crystal  space group  theory  distance to the next valence band [eV]
C19H17ClO2  #2  r2SCAN+rVV10  0.01
TlTiSbO4  P21/m  r2SCAN+rVV10  0.00
O9P3Y  #20  r2SCAN  0.00
Ag3PO4  P-43n  r2SCAN  0.32
CaPO3  P21/c  r2SCAN  0.35
potassium zirconium vanadium oxide (K2ZrV2O8)  #147  r2SCAN  0.00
Rb3BaBi(P2O7)2  P21  r2SCAN  0.00
intermetallic YIrZn4  #216  r2SCAN  1.50